First-principles data

We ran PBEsol on PbTlI2Br in P4/mmm, tetragonal and found that its density ρ is 5.529 g cm⁻³, its mean NN distance is 3.249 angstrom, its lattice parameter a is 6.228 angstrom, its lattice constant c is 5.771 angstrom and its minimum pair distance r_min around Pb sites is 2.885 angstrom. When intermetallic Fe2PtNi in Pmmm, orthorhombic is calculated with PBEsol, the density ρ is 12.40 g cm⁻³, the mean NN distance is 2.489 angstrom, the lattice parameter a is 2.613 angstrom, the cell length b is 3.628 angstrom, the lattice constant c is 5.163 angstrom and the average distance from the Ni site to its 12 nearest neighbors is 2.560 angstrom.